{"formula": "wolfram", "sg": "Im3̄m", "case": "random distribution of interstitial carbon, defect-to-lattice-site ratio 3.0:100", "xc": "r²SCAN on PBEsol geometries", "density of states at the Fermi level [states/(eV atom)]": 0.45}